First-principles data

Crystal; Space group; Case; Functional; Remark; Surface energy (at mid-range chemical potentials) [J/m2]
Al3Nb(211) slab; I4/mmm, tetragonal; outer planes as cut: Al/Al/Nb/Al at depths of 0.0/0.4/0.8/1.3 Å, axes: 3.8 × 3.8 × 8.6 Å; r2SCAN+rVV10//rev-vdW-DF2; not checked against measurements; 2.53